{"formula": "V8Ir(110) slab", "sg": "I4/mmm", "case": "12.6 Å film", "xc": "DFT-HSE06", "work function Φ [eV]": 4.96}
{"formula": "ZrNbGa(100) slab", "sg": "P4/nmm", "case": "9.6 Å film", "xc": "DFT-PBEsol", "work function Φ [eV]": 3.79}
{"formula": "GdCuGa3(100) slab", "sg": "I4mm", "case": "6.1 Å film", "xc": "DFT-HSE06", "work function Φ [eV]": 4.12}
{"formula": "Ta2Pd3(110) slab", "sg": "I4/mmm", "case": "7.9 Å film", "xc": "TM", "work function Φ [eV]": 4.45}